| Crystal | Space group | System | Functional | Remark | Result |
|---|---|---|---|---|---|
| stannite-type Cu2CdSiTe4 | - | substitutional beryllium on the copper site (Be_{Cu}), 1 in 8 | PBEsol | - | substitution energy 0.45 eV |
| RuIr2NiAl4 | P4mm | (110) surface, 10.5 Å film | HSE06 | - | density of states within about 0.2 eV of the Fermi level 0.260 states/eV per atom |
| Ag6Cd2HgSn3S6Se6 | P1, No. 1 | - | PBEsol | - | formation energy -0.26 eV per atom |
| SrAuP | P6_3/mmc, No. 194 | substitutional lead on the gold site (Pb_{Au}), 1 in 8 | HSE06 | - | theoretical gap between filled and empty levels 0.000 eV |
| CuSe2 (copper diselenide) | - | (10-10)-cut slab, about 10 Å thick | N12 | - | density of states within about 0.2 eV of the Fermi level 0.536 states/eV per atom |
| A15 Ta3Au | - | substitutional platinum on the tantalum site (Pt_{Ta}), 1 in 24 | OFR2 | - | density of states within about 0.4 eV of the Fermi level 0.974 states/eV per atom |
| Ca3SeC3 (11-20) | P-6m2, No. 187 | 10.1 Å film | WC | doubtful: it includes the strain energy of another functional's geometry | surface energy 0.89 J/m² |
| LaRuSn (0 0 1) | C2/m, No. 12 | 19.9 Å film | HSE06 | - | density of states within about 0.2 eV of the Fermi level 0.252 states/eV per atom |